Simulation summary

## rock-salt tantalum mononitride
rSCAN results
remark: doubtful: it includes the strain energy of another functional's geometry
formation energy from the elements: -1.01 eV atom⁻¹
expt.: TaN (phase not stated): formation enthalpy = -58.2 kcal/mol (298 K)

## CrTiNbN3 (space group P3m1)
GGA-PBEsol results
formation energy from the elements: -1.24 eV atom⁻¹

## NiPt7Ge4Si4 (space group Pm)
AM05 results
remark: doubtful: it includes the strain energy of another functional's geometry
formation energy from the elements: -0.53 eV atom⁻¹

## lanthanum yttrium oxide (space group P21/m)
PW91 results
remark: doubtful: it includes the strain energy of another functional's geometry
formation energy from the elements: -3.59 eV atom⁻¹